When the etch step *In + *OH + HF(g) + NH3(g) → *In-F + H2O(g) + NH3(g) (HF turning OH into H2O, with NH3 as the proton's relay) on hydroxylated bixbyite In2O3(111), with 3.4 bridging OH per nm² (1.78 nm² cell) is calculated with r2SCAN+rVV10 (remark: the saddle covers only a later part of the step; charges from the smooth valence density), the Bader charge of the reacting O atom at the transition state is -1.32 e, the Bader charge of the reacting F atom at the transition state is -0.80 e and the Bader charge of the reacting N atom at the transition state is -1.37 e.
When the reaction O-H* + BCl3 → O-BCl2* + HCl (first ligand exchange) on hydroxylated m-HfO₂(1̄11) slab carrying 2.3 terminal OH, 2.3 bridging OH and 2.3 H₂O per square nanometre (1.31 nm² cell) is calculated with r2SCAN+rVV10 (remark: other bonds change too; charges from the smooth valence density), the Bader charge of the reacting O atom at the transition state is -1.51 e, the Bader charge of the reacting H atom at the transition state is 0.67 e, the Bader charge of the reacting B atom at the transition state is 2.19 e and the Bader charge of the reacting Cl atom at the transition state is -0.70 e.
When the reaction O-H* + InMe3 → O-InMe2* + CH4 (first ligand exchange) on α-cristobalite SiO₂(101) with 2.4 OSiMe3 and 2.4 OH per nm² (1.63 nm² cell) is calculated with r2SCAN+rVV10 (remark: charges from the smooth valence density), the Bader charge of the reacting O atom at the transition state is -1.48 e, the Bader charge of the reacting H atom at the transition state is 0.50 e, the Bader charge of the reacting In atom at the transition state is 1.32 e and the Bader charge of the reacting C atom at the transition state is -0.55 e.